Ni3Sn2Sb2(001) slab (space group No. 12), 10.4 Å thick layer; PET-OMat-S (machine-learned potential); surface energy γ 0.63 J m-2
SbAs (space group No. 160); r²SCAN+D4; density of states within about 0.2 eV of the Fermi energy 0.073 states/eV per atom
In2PAs (space group R-3m), (11-20) surface, 5.9 Å film; DFT (PBE); workfunction 4.56 eV
MgS, slab model of the (001) surface, thickness of about 10 Å, with substitution of the outermost Mg by Ca; DFT (PBE); electron affinity 1.96 eV
Na2Li4InSb (space group No. 166); DFT (r2SCAN); density of states within about 0.4 eV of the Fermi energy 0.313 states/eV per atom
simple cubic Ge, Sn_Ge, 1 out of 32; DFT (PBE); density of states within about 0.4 eV of the Fermi energy 0.482 states/eV per atom
PbSe (space group No. 63), 2D slab, N = 3 layers; HSE06@PBE; calculated smallest direct gap 1.426 eV; vs measured: bulk PbSe (rocksalt, Fm-3m): smallest direct gap = 0.29 eV (300 K, direct)
MgP2Mo2O10 (space group No. 1), neutral V_Mo (site 2 of 2), 30-site supercell; DFT (PBE) (remark: doubtful); maximum local spin moment 0.399 μB
WMoSe4 (space group No. 187), neutral W_Se (next to 3 Mo), 24-site supercell; rev-vdW-DF2; mean radial shift ⟨Δr⟩ of the defect's first neighbours (negative if inward) -0.119 Å; maximum host-atom displacement Δr_max 0.119 Å
zinc blende CdTe(110) slab (space group No. 216), 11.3 Å thick layer; DFT (LDA); average nearest-neighbor distance 2.749 Å; geometric slab thickness excluding atomic radii 9.516 Å; minimum nearest-neighbour distance 2.729 Å
half-Heusler ScPtSb, Au_Pt, 1 out of 8; DFT (PBEsol) (remark: doubtful); total spin moment per cell 0.227 μB; maximum local spin moment 0.010 μB
MgZn3Te4 (space group No. 38), Sb_Te (next to 1 Mg and 3 Zn), 6.25% Sb-doped, under -0.75% (001) epitaxial strain; DFT (PBEsol); length of lattice vector a 4.314 Å; cell length b 8.652 Å; unit cell dimension c 12.50 Å; average distance from the dopant site to its 4 nearest neighbors 2.632 Å; lattice volume change on a per-atom basis 0.264 %